First-principles data

At the DD-PBE0 on HSE06 geometries level, C on O's site next to a vacancy of O in monoclinic ZrO2 in P21/c (charge -1, spin 1/2, on the O site with 4 Zr at a mean 2.21 Å and the O site with 3 Zr at a mean 2.09 Å, about C1 symmetry, nucleus: Zr with 5 O at 2.07 to 2.32 Å and 1 C at 2.10 Å, 3.47 Å from the atom with the most spin) (remark: not checked against measurements) shows a ⁹¹Zr nuclear quadrupole coupling constant (NQCC) of 44.7 MHz.